1. amorphous mixed oxide of indium, gallium and zinc in the atomic proportions 5:1:6, Zn atom (bonded to 3 O and 1 H; to 4 O without the defect; 1.92 Å from the defect) at an O vacancy holding two H (charge 0; as two H on metals; the missing O was bonded to 4 Zn; nearest metals Zn at 1.9 Å, Zn at 1.9 Å, Zn at 1.9 Å, Zn at 2.2 Å and Ga at 3.5 Å): DFT (r2SCAN) (remark: not checked against measurements; a learned potential made the glass; with the core hole its sign may differ) initial-state Zn 1s binding-energy shift (relative to its element's mean in the defect-free film) 1.11 eV, initial-state Zn 1s binding-energy shift (relative to the same atom without the defect) 0.68 eV
2. diamond cubic Si (space group Fd-3m), Ga on Si's site next to a vacancy of Si, in its lowest form at each charge: hybrid DFT (HSE06) (remark: the spin is unsure; it may have changed its form) transition level above the valence band top at -2% biaxial strain in the (001) plane in the most favourable orientation (0/-1) 0.682 eV
3. the second intermediate in the aqueous cleavage of the Si-O bond of SiF-O at a corner of the prism Si6O9, on the edge between its two triangles, whose other corners bear H (a cluster model of SiO2) by F⁻, 3 further explicit waters, etchant at 1 mol/L, associative path; at this point: adduct: ωB97M-V/SMD//B3LYP-D4 Si-O Wiberg bond order (bond to the leaving group) 0.57, intrinsic atomic orbital charge on the central Si 1.89 e, intrinsic atomic orbital charge on the leaving O -1.01 e
4. α-Al2O3, nearest-neighbor F(O)–Zn(Al) pair, charge +1, spin 1/2, about C1 symmetry, nucleus: Al with 6 O at 1.85 to 1.95 Å, 1.95 Å from the atom with the most spin: DD-PBE0 on HSE06 geometries (remark: the isotropic part lacks core polarization) isotropic ²⁷Al hyperfine coupling a -15.2 MHz, axial ²⁷Al hyperfine coupling b (A∥ = a + 2b) 1.06 MHz
5. orthorhombic (Pca2_1) Hf0.5Zr0.5O2(001) ferroelectric capacitor with Ta-terminated TaN(111) electrodes at zero bias, 8 cation planes thick, ordered alloy, rock-salt TaN strained to fit the film, abrupt single-domain model, polarization counted from cubic fluorite, with 1 O added for each outermost cation at its top interface, polarized toward the top interface, at the interface that the polarization points away from: r²SCAN+rVV10 (remark: not checked against measurements; an electrode reconstructed) areal density of contacts from the film's Zr to the electrode's Ta 13.9 per nm², shortest length of contacts from the film's Zr to the electrode's Ta 2.94 Å, mean length of contacts from the film's Zr to the electrode's Ta 3.45 Å
6. polar orthorhombic (Pca21) ZrO2 with Sc on 6.25% of the cation sites and W on 3.12% of the cation sites, stress-free, one quasi-random Zr29Sc2WO64 cell, single domain, axis 1 the long one and 3 along the polarization as counted from fluorite: DFT-PBEsol (remark: not checked against measurements) piezoelectric constant d33 -2.6 pm/V, piezoelectric constant d31 -3.7 pm/V, piezoelectric constant d32 -2.9 pm/V, piezoelectric constant d15 -3.9 pm/V, piezoelectric constant d24 9.5 pm/V, piezoelectric constant d33,f of a clamped film (along c) -4.64 pm/V
7. α-quartz SiO2, nearest-neighbor C(O)–K(i) pair, charge +1, spin 1, about C1 symmetry: r²SCAN on HSE06 geometries (remark: such values missed their lab check; not corrected for spin contamination) zero-field splitting D (spin-spin part only) 25066 MHz, size of the zero-field splitting E (spin-spin part only) 226 MHz
8. SiO2 on the polar faces of GaN, added O atom (bonded to 3 Ga at 1.92 to 1.95 Å; 1.4 Å into the GaN from the interface at the Ga face (0001) of GaN) at an N vacancy with added O (charge -1; 1.4 Å into the GaN from the interface at the Ga face (0001) of GaN) in a stack: HSE06 ΔSCF (remark: atoms' shifts narrowly missed their lab check; one small model of the interface; includes this model's interface dipole) core-level O 1s binding-energy shift (relative to the mean line inside the amorphous SiO2 without the defect) -1.05 eV